Q: What does r2SCAN give for orthorhombic Pd₂Y(011) in Imma?
A: The work function is 4.2 eV.

Task: estimate the PBE result for tetragonal IrTi(111) in P4/mmm.
Answer: work function 3.6 eV